Calculated properties

## VOF3 (P42nm, No. 102)
r²SCAN+D4 results
net moment: 0.00 μB/atom

## Cs3K3As2 (P3m1, No. 156)
DFT-PBE results
net moment: 0.00 μB/atom